Simulation summary

Compound & System & Functional & Remark & Core-level Si 2p binding-energy shift (relative to the mean line inside the Si without the defect) [eV] & Initial-state part of the Si 2p shift (relative to the mean line inside the Si without the defect) [eV] & Final-state (screening) part of the Si 2p shift (relative to the mean line inside the Si without the defect) [eV] \\
\hline
SiO2 on Si(111) & Si atom (bonded to 1 H at 1.52 Å, 1 O at 1.69 Å and 3 Si at 2.36 to 2.49 Å; bonded to the added H; 0.4 Å into the Si from the interface) at interstitial H (charge -1; 0.6 Å into the amorphous SiO2 from the interface) in a stack & PBEsol ΔSCF on HSE06 geometries & atoms' shifts narrowly missed their lab check; one small model of the interface; a lower structure may be missing; the frozen core made Si's shifts 12% too large in test molecules & 0.02 & -0.34 & 0.36 \\